Calculated properties

thermal ALD of Mo on Mo(110) from Mo(PF3)6, then CH3CH2OH, doses: 10 Pa for 2 s then 100 Pa for 10 s, with 5 s purges
functional: a mean-field microkinetic model on RPBE//rev-vdW-DF2 (worse than guessing on published processes)
remark: this model missed its lab check; no growth of Mo, with solid C favoured; that may be false, as this functional puts deposition too far uphill
net Mo growth per cycle (400 °C): 0.00 atoms/nm²

thermal ALD cycle MoO2Cl2 → purge → SiH3Cl → purge for Mo3Si on the Si-terminated (110) surface of Mo3Si, doses: 10 Pa for 2 s then 100 Pa for 10 s, with 5 s purges
functional: a mean-field microkinetic model on RPBE//rev-vdW-DF2 (worse than guessing on published processes)
remark: this model missed its lab check; some by-products' volatility is assumed; saturation is unsure, as dense layers rebuild the surface; no growth of Mo3Si, with solid SiO2 favoured; that may be false, as this functional puts deposition too far uphill
net Mo growth per cycle (100 °C): 0.00 atoms/nm²
net Si growth per cycle (100 °C): 0.00 atoms/nm²
net Mo growth per cycle (200 °C): 0.00 atoms/nm²
net Si growth per cycle (200 °C): 0.00 atoms/nm²
net Mo growth per cycle (300 °C): 0.00 atoms/nm²
net Si growth per cycle (300 °C): 0.00 atoms/nm²

thermal ALD of MoSi2 on Si-terminated tetragonal MoSi2(112) from Mo(N(CH3)2)4, then Si2Cl6, then H2, doses: 10 Pa for 2 s then 100 Pa for 10 s then 100 Pa for 10 s, with 5 s purges
functional: a mean-field microkinetic model on rev-vdW-DF2 (worse than guessing on published processes)
remark: this model missed its lab check; growth from the precursor alone may be false; the model has no sink for the precursor's carbon, so any that stays limits growth; no growth of MoSi2, with solid Si3N4 favoured; that may be false, as this functional puts deposition too far uphill
net Mo growth per cycle (100 °C): 0.00 atoms/nm²
net Si growth per cycle (100 °C): 0.00 atoms/nm²